Computed values

gaseous CH2FCH2F, name: 1,2-difluoroethane
functional: G0W0@ωB97X-D3(BJ)//ωB97X-D3(BJ)
remark: not checked against measurements
vertical ionization energy from occupied level 9 (counted from the HOMO, degenerate levels as one): 21.8 eV
vertical ionization energy from occupied level 10 (counted from the HOMO, degenerate levels as one): 25.4 eV
vertical ionization energy from occupied level 11 (counted from the HOMO, degenerate levels as one): 37.5 eV

gas-phase ion-pair formation e⁻ + Nb(O)Et3 → NbEt3⁺ + O⁻ + e⁻
functional: B2GP-PLYP-D3(BJ)//ωB97X-D3(BJ)
remark: not checked against measurements
thermochemical onset at 0 K: 12.10 eV

F-covered AlN(0001) (3 F per 4 topmost Al), C atom (bonded to 3 H and Si, and to Al of the surface) of intact adsorbed SiMe3(NMe2), areal coverage of 1.00 per square nanometer
functional: PBEsol ΔSCF on r²SCAN+rVV10 geometries
remark: its lab check passed, but had no case like this; the slab has an unscreened polarization field; the slab's own field lowers the top's lines by roughly 0.55 eV against the substrate's; a bond of the surface opens
BE(C 1s) relative to E_vac of the surface prior to adsorption (single-line experimental calibration): 290.39 eV

α-gallium nitride, vacancy on the nitrogen sublattice adjacent to iron at the gallium position, M_tot = 5 μ_B at q = +3, M_tot = 4 μ_B at q = +2, metastable state at q = +2
functional: DFT-HSE06
remark: such values missed their lab check
structural relaxation energy of the q = +3 state from the atomic positions of the q = +2 state: 0.75 eV
Huang–Rhys factor for lattice relaxation after the charge-state change +2 → +3, evaluated in charge state +3: 33
ħΩ (charge +3, +3/+2 configuration coordinate): 19 meV
structural relaxation energy of the q = +2 state from the atomic positions of the q = +3 state: 1.11 eV
Huang–Rhys factor for lattice relaxation after the charge-state change +3 → +2, evaluated in charge state +2: 49
ħΩ (charge +2, +3/+2 configuration coordinate): 20 meV

Cl_Co substitutional defect at the Σ5 (310)[001] symmetric tilt GB in CoSi2 (fluorite), one impurity atom per 0.89 nm²
functional: RPBE
remark: not checked against measurements
E_seg,min (from a substitutional site in bulk CoSi2, negative if bound): -0.43 eV

isolated slab with 6 metal-atom layers built from bulk P42/nmc HfO2 in the (101) orientation, indexed on a 3.6 × 3.6 × 5.2 Å cell, with 2 H2O taken up on each face, doped with 2 N for O and 1 O vacancy per 45 Å² cell, dopants in the middle layers
functional: r²SCAN+rVV10
remark: not checked against measurements; sensitive to the arrangement of H; the k-mesh can miss a band edge
surface ionization energy, face with the higher undoped-film vacuum level: 6.79 eV
surface ionization energy, face with the lower undoped-film vacuum level: 6.22 eV
χ at the face whose vacuum level was higher before doping: 2.71 eV
EA at the face with the lower vacuum level prior to doping: 2.14 eV
calculated bandgap (counting any surface states): 4.08 eV

clean (111) surface of Cu2O following HBr adsorption to a coverage of 4.8 molecules/nm², removal of one surface atom as CuBr(g), in-plane supercell area: 1.24 nm2
functional: HSE06//r²SCAN+rVV10
remark: not checked against measurements; a rebuilt layer, which a real surface needn't reach; an upper bound
lowest removal energy found among the sites, with any ligands supplied by the surface: 2.11 eV

La2O3(0001) (hexagonal, hydroxylated, 10.0 OH/nm²), band of the O-H stretch of OH bonded to Hf and La (one mode per cell) at the reacting site after the step O-H* + O-HfCl3* → (O)2HfCl2* + HCl (earlier: HfCl4 binds at O-H and loses Cl as HCl), slab model with a cell area of 1.2 nm²
functional: r²SCAN+rVV10
remark: one of several forms of this termination; the product may have lower forms
average bond length for the stretching mode: 0.962 angstrom
longitudinal interatomic force constant (Cartesian IFC) of the bond: 49.8 eV/Å²

zinc-blende ZnSe, antimony at the selenium position, defect charge of -1
functional: DFT-r2SCAN
off-center displacement of Sb: 0.01 angstrom

zinc-blende CdTe (F-43m), vacancy of Cd next to interstitial H, in its lowest form at each charge
functional: DD-r²SCAN
remark: not checked against measurements
relaxation volume for q = -1, EF at the VBM: -17.5 Å3
relaxation volume for q = -1, EF at the CBM: -30.8 Å3
rate of change of the formation energy with equibiaxial tensile strain in (001), charge -1, Fermi level at the top of the valence band: 30 meV/%
rate of change of the formation energy with uniaxial-stress tensile strain along [110], q = -1, Fermi energy at the valence band edge, lowest value over orientations: 11 meV/%
formation energy change per unit tensile strain under [110] uniaxial stress, highest value over orientations, q = -1, EF at the valence band maximum: 19 meV/%

Cr on W's site in free-standing monolayer 2H-WTe2
functional: dielectric-dependent range-separated hybrid r²SCAN
remark: the defect holds the carrier little better than the perfect sheet does; such values missed their lab check
(-1/-2) double acceptor level above the valence band: 2.05 eV
(-1/-2) double acceptor level below the conduction band: -0.15 eV
(-1/-2) charge transition level relative to the vacuum level: -3.15 eV

lone Cu adatom at a step of Pt(100) whose edge runs along a close-packed row
functional: DFT-PBEsol
E(step foot) − E(terrace): -0.133 eV